Simulation summary

Q: What does r2SCAN ΔSCF give for C on S's site next to a vacancy of S in 2H-MoS2 (P63/mmc) (2H polytype, at the measured lattice, charge 0, atom: Mo with 1 C at 1.96 Å and 4 S at 2.38 Å, 2.0 Å from the defect) (remark: such values missed their lab check, which had only other elements)?
A: The ΔE<sub>B</sub>(Mo 3d) relative to the perfect crystal is -0.19 eV, the initial-state Mo 3d binding-energy shift with respect to the pristine crystal is -0.14 eV and the core-hole screening component of the molybdenum 3d XPS chemical shift vs. the defect-free crystal is -0.05 eV.

Q: What does r2SCAN+rVV10 give for Ta_3 cluster adsorbed on Ti(0001) (lowest-energy isomer identified, without surface reaction) (remark: this method missed its lab check; the slab's magnetism may be an artefact)?
A: The energy gain per atom on clustering of isolated adatoms (positive if clustering is favourable) is 1.05 eV, the adatom detachment energy (one atom, final state an isolated adatom) is 2.29 eV, the excess energy per atom relative to the bulk metal is 1.31 eV and the cohesive energy per atom of the adsorbed cluster, including its bonding to the surface, vs. free atoms (positive = bound) is 7.00 eV.

Task: estimate the DFT-r2SCAN result for an In atom (bonded to 5 O at 2.10 to 2.20 Å) in amorphous In-Zn-O with In:Zn = 5:1 (defect-free quenched configuration #2) (remark: such values missed their lab check, which had only other elements; a learned potential made the glass).
Answer: quadrupole coupling constant C_Q of ¹¹⁵In 229 MHz and EFG asymmetry parameter η 0.49

Q: What does DFT-r2SCAN give for CoIn3 (P42/mnm) (r2SCAN structure)?
A: The ρ₀λ product along a (constant mean free path approximation) is 45.0 ×10⁻¹⁶ Ω m², the ρ₀λ product along c (constant mean free path approximation) is 36.3 ×10⁻¹⁶ Ω m² and the ρλ (constant λ, from direction-averaged σ) is 41.7 ×10⁻¹⁶ Ω m².